Simulation summary

Within SOGGA, monoclinic Ba3Ge2Zn4 (C2/m) is found to have a density of states within about 0.2 eV of the Fermi level of 0.619 states/eV per atom.

A (100) slab of tetragonal Ca2Cl2CuO2 (I4/mmm) (9.6 Å slab) was studied in r²SCAN+D3(BJ), where its density of states within about 0.2 eV of the Fermi level equals 0.147 states/eV per atom.

Within HSE06 hybrid DFT, a (100) slab of monoclinic Ga2In2Mg7 (C2/m) (6.8 Å slab) is found to have a density of states within about 0.2 eV of the Fermi level of 0.364 states/eV per atom.

Within r2SCAN meta-GGA, a (11-20) slab of trigonal CuIn2Ni2 (P3m1) (6.3 Å slab) is found to have a density of states within about 0.2 eV of the Fermi level of 0.609 states/eV per atom.

Within optPBE-vdW, rhombohedral Ag2Ca4Ga (R-3m) is found to have a density of states within about 0.2 eV of the Fermi level of 0.588 states/eV per atom.

Within SG4, a (001) slab of orthorhombic N3NbZr3 (Cmcm) (11.5 Å slab) is found to have a density of states within about 0.2 eV of the Fermi level of 0.557 states/eV per atom.

Within r2SCAN meta-GGA, orthorhombic BrClCo2Te2 (Pmm2) (remark: doubtful) is found to have a density of states within about 0.2 eV of the Fermi level of 0.314 states/eV per atom and a spin polarisation near the Fermi level of 1.65 %.

Within BEEF-vdW, MnFe2Ni2 (R-3m) is found to have a density of states within about 0.2 eV of the Fermi level of 1.023 states/eV per atom, a spin polarisation near the Fermi level of -62.96 % and a largest spin moment on one atom of 3.127 μB.

Within r2SCAN meta-GGA, a (100) slab of tetragonal CoRhSi2Sr (I-4m2) (8.0 Å slab) is found to have a density of states within about 0.2 eV of the Fermi level of 0.496 states/eV per atom.

Within r²SCAN+rVV10, a (100) slab of orthorhombic CV3 (Pnma) (8.2 Å slab) is found to have a density of states within about 0.2 eV of the Fermi level of 0.836 states/eV per atom.

Within HSE06 hybrid DFT, the (100) surface of HfSbTe (Immm) (9.6 Å film) is found to have a density of states within about 0.2 eV of the Fermi level of 0.087 states/eV per atom.

NbNi (P4/mmm) was studied in DFT-LDA, where its density of states within about 0.2 eV of the Fermi level equals 0.906 states/eV per atom and its mean Fermi velocity equals 4.502 10⁵ m/s.

Within PBEsol+SOC, orthorhombic FeGeMn (Pmmn) is found to have a density of states within about 0.2 eV of the Fermi level of 0.595 states/eV per atom, a largest spin moment on one atom of 2.890 μB and a largest orbital moment on one atom, in size of 0.057 μB.

A (001) slab of orthorhombic Al2As2GaP (Immm) (11.3 Å slab) was studied in optB88-vdW, where its density of states within about 0.2 eV of the Fermi level equals 0.285 states/eV per atom.

orthorhombic GeNb5 (Cmmm) was studied in r²SCAN+SOC, where its density of states within about 0.2 eV of the Fermi level equals 0.757 states/eV per atom.

Within r2SCAN meta-GGA, Ti3Cr2N5 (Immm) is found to have a density of states within about 0.2 eV of the Fermi level of 0.341 states/eV per atom, a spin polarisation near the Fermi level of -12.80 % and a largest spin moment on one atom of 2.635 μB.